First-principles data

crystal  symmetry  system  method  remark  result
pristine GaP(110) surface  -  etch step *Ga + *PH2 + HBr(g) → *Ga-Br + PH3(g) (HBr turning PH2 into PH3; once the site has reacted with 2 HBr), 1.25 nm² supercell  RPBE//r2SCAN+rVV10  not checked against measurements; a higher saddle may lie on the way; the saddle covers only a later part of the step  activation barrier (from the adsorbed state) 0.71 eV; transition-state energy (relative to the separated reactants) 0.81 eV
Ni₂Si  Pnma  V_Ni–Cl complex, Ni vacancy plus Cl, lowest of the inequivalent sites, 8 Ni in the first shell, one Si atom hopped from its own site onto an Ni site, vacancy formation energy included, Cl relative to Cl₂ gas, removed Ni relative to pure Ni  PBEsol on rescaled r2SCAN geometries  not checked against measurements  solution energy (without zero-point energy) 4.67 eV; solution energy (with zero-point energy from r2SCAN) 4.69 eV
non-crystalline In–Ga–Zn oxide with [In]:[Ga]:[Zn] = 2:1:3  -  In atom (bonded to 5 O at 2.09 to 2.22 Å), pristine, quenched model 6  LAK on r2SCAN geometries  such values missed their lab check, which had only other elements; a learned potential made the glass; the sign means little, as η is near 1  quadrupole coupling C_Q of ¹¹⁵In 221 MHz
[Ag(C₂H₈N₂)₂]⁺ in aqueous solution  -  roughly tetrahedral, singlet, ligand bound by 4 amine N; ligand, in any protonation state: ethylenediamine  ωB97M-V/SMD//B3LYP-D4 with 12 explicit outer waters  -  total intrinsic atomic orbital charge on the outer waters -0.02 e
(001) facet of SnF₄  -  reaction SnI2* + 2 F* → Sn vacancy + SnF2I2(g) at a top Sn atom (originally bonded to 6 F), 1.65 nm² supercell  RPBE//r2SCAN+rVV10  not checked against measurements; a state may be metastable  desorption energy of the etch product 0.01 eV
W_Co at the Si-terminated CoSi₂(111)/Ru(0001) coincidence interface  -  1 solute per 0.86 nm², 7:13 surface unit cell match, twist angle 5.2°, Ru strain 2% and 2%  DFT (r2SCAN)  this method missed its lab check; an idealized interface, with no sites tried inside the Ru; the conductor would break within itself first  Rice-Wang change in the work of separation per solute atom (negative if embrittling) (solute on the Ru fracture surface) 2.11 eV; change in the work of separation per area (solute on the Ru fracture surface) 0.39 J/m²
reaction Al(C2H5)(EtCp)* → Al(EtCp)* + C2H5* on Al/Ru-terminated RuAl(110)  -  -  harmonic transition-state theory on r2SCAN+rVV10//rev-vdW-DF2  the same calculation in rev-vdW-DF2 missed its lab check on barriers; an adsorbate's ring lies on the surface, and has nearly left its metal; the slab's lower magnetic state isn't used  log10 of the forward rate constant in s⁻¹ (200 °C) 6.3; log10 of the forward rate constant in s⁻¹ (300 °C) 7.2; log10 of the forward rate constant in s⁻¹ (400 °C) 7.9
second transition state in the aqueous oxidation of the Ge-Si bond of Ge(SiH3)2(OH)-SiH3 (a cluster model of SiGe) by H2O2 with NH3  -  3 further explicit waters, etchant at 1 mol/L, its parts already together, multistep oxidation; at this point: Ge-O forms, Ge-Si breaks and O-O breaks  B3LYP-D4/C-PCM  -  Ge-Si distance (bond to the leaving group) 2.683 Å; magnitude of the imaginary frequency 177 cm-1; Ge-O distance (forming bond) 2.738 Å; angle between the forming bond and the bond to the leaving group 37 degrees
isolated Co adatom on Ag(100)  -  -  RPBE  the same calculation in r2SCAN+rVV10 missed its lab check on barriers  hopping diffusion barrier in the easiest direction 0.611 eV; barrier for exchange with a surface atom 0.312 eV
a-InGaZnO₄ (cooling rate 3 K/ps)  -  O atom (bonded to 1 In, 1 Ga and 1 Zn; 2.98 Å from the defect) at an O vacancy (charge 0; the missing O was bonded to 2 In and 1 Ga; nearest metals In at 1.4 Å, In at 2.3 Å, Ga at 2.4 Å, In at 3.1 Å and Zn at 3.2 Å)  DFT (r2SCAN)  such values missed their lab check; a learned potential made the glass  quadrupole coupling C_Q of ¹⁷O -4.23 MHz; field-gradient asymmetry η 0.80
MgO  -  complex formed by a B-on-Mg substitution and a vacancy on the O sublattice (BMg–VO), charge +1, Cs symmetry, local vibrational mode: the 2nd highest of 2  HSE06 at r2SCAN's lattice  its lab check passed, but had no case like this  harmonic wavenumber 973 cm-1
an extra Ni atom in amorphous Zn2SiO4  -  charge +1, Fermi level at mid-gap, mean over cells' lowest sites  DD-PBE0 on r2SCAN geometries  not checked against measurements; a learned potential made the glass  solution energy (against a free Ni atom) -3.60 eV
Cl-passivated Ge(111) slab, one Cl per top Ge atom, with 1.6 Cl per square nanometre adsorbed on it  -  1.25 nm² supercell  r2SCAN+rVV10  a rebuilt layer, which a real surface needn't reach; from a provisional projection  mean ICOHP of the intact back bonds to Ge before the modification (lifted surface Ge bonded to 1 Cl of the added atoms) -5.28 eV; mean ICOHP of the intact back bonds to Ge after the modification (lifted surface Ge bonded to 1 Cl of the added atoms) -4.78 eV
wet-etch reaction in which liquid water breaks the Si-Si bond of silicon modeled as a Si(SiH₃)(OH)₂-SiH₃ cluster  -  no added explicit waters, c(etchant) = 1 mol dm⁻³, adduct-free direct pathway  LC-ωPBE-D3(BJ)/SMD//B3LYP-D4  this method missed its lab check  Gibbs energy of the reactant complex relative to the separated reactants (25 °C) 6.7 kJ/mol; Gibbs energy of the transition state relative to the separated reactants (Si-O forms, Si-Si breaks and H transfer, 25 °C) 151.9 kJ/mol; Gibbs energy of the product complex relative to the separated reactants (25 °C) -88.2 kJ/mol
ordinary Si-Si bond in the interfacial region of SiO₂ on relaxed Si₀.₂₅Ge₀.₇₅(001)  -  1.3 Å into the Si0.25Ge0.75 from interface 2, at a site bonded to 1 Ge + 2 O + 1 Si  TASK  one site in one model; shallow levels aren't counted  stable charge across the gap of Si0.25Ge0.75 0.00 e
O interstitial near the amorphous Al₂O₃/amorphous SiO₂ interface  -  0.1 Å from interface 2 in a-SiO₂, coordinated by 1 Al and 1 O in the +1 charge state and by 3 Al in the -2 charge state  HISS  one site in one model; a metastable level in HSE06; the same calculation in HSE06 missed its lab check  transition level above valence band of amorphous Al2O3 (0/-1) 2.76 eV; transition level above valence band of amorphous Al2O3 (-1/-2) 1.67 eV